DFT results

- LaSb2Te2Y in P4mm, start: r²SCAN: G₀W₀@r2SCAN quasiparticle renormalization factor Z at EF from G₀W₀ on top of r²SCAN 0.75, quasiparticle band narrowing at the Fermi energy (G₀W₀ on top of r²SCAN) -11 %, occupied quasiparticle bandwidth from one-shot GW on r2SCAN 5.31 eV
- AsSb3Ta5 in Cm, start: r²SCAN: G₀W₀@r2SCAN quasiparticle renormalization factor Z at EF from G₀W₀ on top of r²SCAN 0.73, quasiparticle band narrowing at the Fermi energy (G₀W₀ on top of r²SCAN) 2 %, occupied quasiparticle bandwidth from one-shot GW on r2SCAN 6.91 eV